{"formula": "Ta9HfO25", "sg": "P-1", "xc": "r2SCAN", "shear modulus [GPa]": 71, "Young's modulus [GPa]": 179}
{"formula": "Zr3P", "sg": "P42/n", "xc": "r2SCAN", "shear modulus [GPa]": 69, "Young's modulus [GPa]": 175}
{"formula": "InTeI", "sg": "Pmn2_1", "xc": "r²SCAN+rVV10", "shear modulus [GPa]": 7, "Young's modulus [GPa]": 17}
{"formula": "Bi2LuO4Cl", "sg": "P4/mmm", "xc": "r²SCAN+U", "shear modulus [GPa]": 43, "Young's modulus [GPa]": 110}
{"formula": "isomertieite (Pd11Sb2As2)", "xc": "r2SCAN", "shear modulus [GPa]": 44, "Young's modulus [GPa]": 120}
{"formula": "Cu7Ni", "sg": "Fm-3m", "xc": "r2SCAN", "shear modulus [GPa]": 64, "Young's modulus [GPa]": 170}
{"formula": "Ga7Hg16Ag7GdLiS32", "sg": "P-42m", "xc": "r2SCAN", "shear modulus [GPa]": 15, "Young's modulus [GPa]": 40}
{"formula": "Au4Y2Rb", "sg": "I4/mmm", "xc": "r2SCAN", "shear modulus [GPa]": 22, "Young's modulus [GPa]": 57}